Computed values

At the HSE06 level, the (10-10) surface of Fe6Ge2P (P-62m) (5.5 Å film) (remark: doubtful: it includes the strain energy of another functional's geometry) shows a surface energy of 1.19 J m⁻².
At the MACE-MPA-0 (machine-learned potential) level, the (100) surface plane of TiCo (Pnma, No. 62) (t_film = 10.4 Å) shows a surface energy of 2.29 J m⁻².
According to PET-OMAD-S (machine-learned potential), the (010) surface plane of Au₄Al (Cmmm, No. 65) (t_film = 19.5 Å) has a surface energy of 1.04 J m⁻².
At the r2SCAN level, the (001) surface plane of YScN₂ (I4₁/amd, No. 141) (t_film = 9.3 Å) shows a surface energy of 1.17 J m⁻².
According to HSE06, the (100) surface of FeNbGe2 (P4/nmm) (3.6 Å film) (remark: doubtful: it includes the strain energy of another functional's geometry) has a surface energy of 1.78 J m⁻².
At the PET-MAD-S 1.6 (machine-learned potential) level, the (112̄0) surface plane of BaMgAuAg (R3m, No. 160) (t_film = 9.5 Å) shows a surface energy of 0.68 J m⁻².
According to PET-OMAD-S (machine-learned potential), the (100) surface plane of La₂Zn₂In (P4/mbm, No. 127) (t_film = 10.8 Å) has a surface energy of 0.89 J m⁻².
According to r2SCAN, the (100) surface of ZrTiSi (P4/nmm) (7.5 Å film) has a surface energy of 2.29 J m⁻².
At the HSE06 level, the (112̄0) surface plane of MgYbGa₄ (P6̄m2, No. 187) (t_film = 4.4 Å) (remark: doubtful: it includes the strain energy of another functional's geometry) shows a surface energy of 0.89 J m⁻².
According to EAM (force field), the (010) surface plane of PtNiCu₆ (C2/m, No. 12) (t_film = 9.1 Å) has a surface energy of 1.85 J m⁻².
At the r²SCAN+rVV10 level, the (101) surface plane of K₂MnCl₄Br₂ (I4/mmm, No. 139) (t_film = 11.3 Å) (remark: doubtful: it includes the strain energy of another functional's geometry) shows a surface energy of 0.16 J m⁻².
According to SevenNet-0 (machine-learned potential), the (010) surface plane of Ce₄N₂Se₃ (C2/c, No. 15) (t_film = 9.9 Å) has a surface energy of 0.69 J m⁻².